CsMg4SbAs2 (space group P4/mmm)
functional: r2SCAN+rVV10
electron effective mass in the ab plane: 0.29 m_e
m_e* along c: 0.41 m_e

AlKP (space group No. 12)
functional: r2SCAN + SOC
bandgap (r2SCAN, SOC included): 0.83 eV